{"formula": "LiAsP2S6", "sg": "R3, rhombohedral", "xc": "DD-r2SCANH with spin-orbit coupling", "lowest direct band-to-band transition energy minus band gap in DD-r2SCANH [eV]": 0.46}